crystal; system; theory; remark; interfacial separation (outermost film cations to first electrode plane) [angstrom]; interface-plane rumpling on the electrode side [angstrom]; σ_Bader (electrode half next to the interface) [e/nm²]; mean O Bader charge (outermost O sites of the film) [e]; z(outermost O) − z(outermost cations) in the film (z pointing outward) [angstrom]
tetragonal (P4mm) PbTiO₃(001) sandwiched between RuO₂-terminated SrRuO₃(001) electrodes under short-circuit conditions; 17 cation planes thick, ending in PbO, cubic perovskite SrRuO3 strained to fit the film, abrupt single-domain model, with La in place of all the outermost cations at its top interface, polarized away from the top interface, reached by spontaneous reversal from the opposite polarity, at the interface that the polarization points away from; r²SCAN+rVV10; "not checked against measurements; the film reconstructed here"; 1.99; 0.10; -2.70; -1.23; 0.07
short-circuited Rh(001)/PbZr₀.₅Ti₀.₅O₃(001)/Rh(001) capacitor with a tetragonal P4mm film; 17 cation planes thick, ending in PbO, ordered alloy, fcc Rh strained to fit the film, single domain, at the interface that the polarization points away from; r²SCAN+rVV10; "not checked against measurements; the electrode is strained by up to 6.0%; an interface reacted"; 2.65; 0.52; 2.02; -1.06; 1.51
(111)-oriented polar orthorhombic Hf₀.₅Zr₀.₅O₂ (space group Pca2_1) between short-circuited (0001)-oriented ruthenium electrodes; 6 cation planes thick, ordered alloy, hcp Ru strained to fit the film, abrupt single-domain model, polarization counted from cubic fluorite, with V in place of all the outermost cations and 1/2 O added for each outermost cation at its top interface, polarized away from the top interface, at the interface that the polarization points toward; r²SCAN+rVV10; not checked against measurements; 2.82; 0.16; -0.66; -1.27; 0.81
(001)-oriented polar orthorhombic Hf₀.₅Zr₀.₅O₂ (space group Pca2_1) between short-circuited (110)-oriented molybdenum electrodes; 8 cation planes thick, ordered alloy, bcc Mo strained to fit the film, abrupt single-domain model, polarization counted from cubic fluorite, with Ti in place of the metal of the electrode's first plane at its top interface, polarized away from the top interface, at the interface that the polarization points away from; r²SCAN+rVV10; not checked against measurements; 2.82; 0.25; 6.09; -1.40; 1.69